## NH on Al-terminated theta-CuAl<sub>2</sub>(001), lateral cell area: 1.46 nm²
rev-vdW-DF2 results
remark: not checked against measurements; the surface itself rearranges; lies above a mixture of thinner and denser layers in rev-vdW-DF2
integral formation energy per adsorbate at 6.8 nm⁻², NH<sub>3</sub>(g)/H<sub>2</sub>(g) references: -1.31 eV

## baddeleyite-type HfO<sub>2</sub>, Cu-on-Hf substitution, charge -2, spin 1/2, about C1 symmetry, nucleus: Cu with 4 O at 1.91 to 2.11 Å, part of the defect and with the most spin
DD-PBE0 on HSE06 geometries results
remark: not checked against measurements
e²Qq/h for ⁶³Cu: 72.0 MHz

## Al(CH<sub>3</sub>)* + H* → Al* + CH<sub>4</sub>* on the Al-terminated Al<sub>3</sub>Ta(110) surface
optB88-vdW//rev-vdW-DF2 results
remark: this method puts whole depositions too far uphill
energy change of the surface reaction, each species adsorbed on its own: -0.58 eV

## monoclinic (P21/c) Hf0.5Zr0.5O2, clamped to the polar phase's (001) plane at -2% biaxial strain, in its own lowest orientation, one quasi-random Hf16Zr16O64 cell
r²SCAN+rVV10 results
density ρ: 8.237 g/cm³
effective frequency of the polar phonons: 367 cm-1